| Formula | Symmetry | Case | Functional | Remark | Result |
|---|---|---|---|---|---|
| BaSrMg4 | No. 216 | neutral Sr vacancy, cell size N_atoms = 24 | PBEsol | - | electronic density of states near the Fermi level (within about 0.4 eV) 0.849 states/eV per atom |
| La2Pd4Pt2Ga | No. 12 | - | LDA | - | electronic density of states near the Fermi level (within about 0.4 eV) 0.365 states/eV per atom |
| Pt2Pd | I4/mmm | Ni substituting for Pt, 1 in 18 | SCAN+rVV10 | doubtful: the run may have ended in a false, metastable or unconverged electronic or spin state | electronic density of states near the Fermi level (within about 0.4 eV) 1.503 states/eV per atom; total spin magnetic moment of the cell 0.036 μ_B; max. atomic spin moment ms 0.002 μ_B |
| Ti3Sb | No. 139 | - | PBEsol | - | electronic density of states near the Fermi level (within about 0.4 eV) 1.284 states/eV per atom; spin polarization near EF 2.59 %; max. atomic spin moment ms 0.361 μ_B |
| V2CoNiSi2 | No. 166 | neutral Ni vacancy, cell size N_atoms = 24 | r²SCAN | - | electronic density of states near the Fermi level (within about 0.4 eV) 0.736 states/eV per atom; spin polarization near EF 0.32 %; total spin magnetic moment of the cell 7.457 μ_B; max. atomic spin moment ms 1.387 μ_B |
| MnAu12Ag3 | No. 123 | neutral Ag vacancy (site 1 of 2), cell size N_atoms = 32 | r²SCAN+rVV10 | - | electronic density of states near the Fermi level (within about 0.4 eV) 0.315 states/eV per atom; spin polarization near EF -7.05 %; total spin magnetic moment of the cell 9.355 μ_B; max. atomic spin moment ms 4.486 μ_B |
| YPd | No. 11 | - | PBEsol | doubtful: it relaxed to a cell whose proportions differ from the given one's by over 8% | electronic density of states near the Fermi level (within about 0.4 eV) 0.651 states/eV per atom |
| Pd2SnTe3Se3 | No. 8 | neutral antisite Pd on the Se sublattice (next to 3 Pd), cell size N_atoms = 27 | r²SCAN | doubtful | electronic density of states near the Fermi level (within about 0.4 eV) 0.413 states/eV per atom |
| Cu3Au-type VIr3 | - | Pt-for-Ir substitution, site fraction 1/24 | HSE12s | - | electronic density of states near the Fermi level (within about 0.4 eV) 0.362 states/eV per atom |
| SrCu2O3 | No. 65 | Ti-for-Sr substitution, site fraction 1/6 | r²SCAN+rVV10 | doubtful: the cells may be in different spin or electronic states, so their differences needn't come from the stated change | electronic density of states near the Fermi level (within about 0.4 eV) 0.180 states/eV per atom; total spin magnetic moment of the cell 3.999 μ_B |
| La5SiTe4 | No. 87 | Y-for-La substitution (next to 2 Si and 4 Te), site fraction 1/20 | r²SCAN | - | electronic density of states near the Fermi level (within about 0.4 eV) 0.537 states/eV per atom |
| Ga4NPAs2 | Pmm2 | Si substituting for P, 1 in 4 | HSE06 | - | electronic density of states near the Fermi level (within about 0.4 eV) 0.122 states/eV per atom |